Task: estimate the HSE06 result for a Zr–vacancy defect pair (Zr_Hf–V_O) in monoclinic hafnia (#14) (4-coordinate O site, mean O–Hf bond length 2.20 Å, spin-only moments 1 μB (charge +1) and 0 μB (charge 0), charge +1 in a higher-lying local minimum) (remark: the host also self-traps holes; such energies were too low in their lab check).
Answer: vertical emission energy if radiative (hole capture at charge 0) 2.67 eV and vertical photoionization energy (hole release from charge +1) 4.62 eV